ωB97M-V//ωB97X-D3(BJ) predicts that gaseous ZnPh (name: phenylzinc) has a Zn 4s character of the added electron's orbital in the geometry-optimised anion of 52 %, a C 2p character of the added electron's orbital in the geometry-optimised anion of 22 %, a C 2s character of the added electron's orbital in the geometry-optimised anion of 9 %, an excess-electron MO fraction outside the free atoms' occupied AO shells (optimized anion) of 15 % and a r_rms (added-electron orbital, anion at its optimized geometry) of 2.2 Å. LDA predicts that brookite TiO₂ with 2 Al substituting for Ti and 1 O vacancy per 8 formula units (one special quasirandom structure, stress-free) (remark: the same calculation in r2SCAN+rVV10 missed its lab check; these methods wrongly put other TiO2 phases below rutile; the brookite cell's phonons weren't tested) has an E_rel (rutile reference) of -30.2 meV per formula unit. r2SCAN-D4//ωB97X-D3(BJ) gives the gas-phase dissociative electron attachment e⁻ + TaH5 → TaH4 + H⁻ (remark: not checked against measurements) a thermochemical threshold Eth(0 K) of 2.02 eV. a collision-limit estimate on ωB97M(2)//PBE0-D3(BJ) gives the gas-phase reaction TaHF4 → TaF4 + H (remark: not checked against measurements) a log10 of an upper bound on the high-pressure rate constant in s⁻¹ at 200 °C of -15.2, a log10 of an upper bound on the high-pressure rate constant in s⁻¹ at 300 °C of -9.6 and a log10 of an upper bound on the high-pressure rate constant in s⁻¹ at 400 °C of -5.7.